First-principles data

crystal & space group & system & method & aluminum-27 nuclear quadrupole coupling eQV_zz/h [MHz] & atomic spin population (Voronoi partitioning) [electrons] \\
\hline
wurtzite AlN & P63mc & Sr on Al's site, charge 0, spin 1/2, about Cs symmetry, nucleus: Al with 4 N at 1.86 to 1.93 Å, 1.93 Å from the atom with the most spin & r2SCAN on HSE06 geometries & 8.58 & -0.001 \\